r²SCAN on r²SCAN+rVV10 geometries run on α-cristobalite SiO2(101) with 4.9 single silanols per nm², intact adsorbed MeSO3H, coverage 0.61 per nm² finished: adsorbate-induced vacuum level shift relative to the adsorbate-free surface = 0.43 eV
r²SCAN on r²SCAN+rVV10 geometries run on pristine (-111) facet of m-HfO2, reacted Si2Cl6 (split into Cl4Si2 (on Hf and O) and 2 × Cl (on Hf)), adsorbed at a surface density of 0.76 × 10¹⁴ per cm² (remark: other products may be lower) finished: adsorbate-induced vacuum level shift relative to the adsorbate-free surface = 0.16 eV
r²SCAN on r²SCAN+rVV10 geometries run on Si(100)-(2×1), with one F on each dimer atom, reacted SiHMe3 (split into C3H9FSi (with F from the slab, with no bond to the surface) and H (on Si)), coverage 0.85 per nm² (remark: other products may be lower) finished: adsorbate-induced vacuum level shift relative to the adsorbate-free surface = -0.99 eV
r²SCAN on r²SCAN+rVV10 geometries run on clean α-Al2O3(0001) surface, intact adsorbed XeF2, adsorbed at a surface density of 0.73 × 10¹⁴ per cm² (remark: at best metastable, as a reacted form is lower) finished: adsorbate-induced vacuum level shift relative to the adsorbate-free surface = -0.01 eV